Task: estimate the HSE result for LaY3Hf4O14 (space group R-3m) (-1.5% isotropic strain within the (0001) plane).
Answer: calculated band gap 5.18 eV